DFT results

Calculations on the initial uptake of (cyclopentadienyl)tris(dimethylamido)hafnium after the inhibitor butanoic acid (100 Pa; a full layer wherever it stays) on bare Ru(0001) surface relative to amorphous HfO2 with 6.7 OH nm⁻² (gas-phase precursor at a pressure of 10 Pa) with transition-state theory on rev-vdW-DF2//r2SCAN+rVV10 (no better than guessing on published processes) (remark: this method missed its lab check on sticking probabilities; first steps on ideal surfaces, not a film's selectivity; one patch of a glass that a learned potential made; this approach missed its lab check on selectivity; uptake on HfO2 may be too low; uptake on Ru(0001) is rough) yield a log10 of the uptake rate on Ru(0001) over that on HfO2 (150 °C) of -22.4.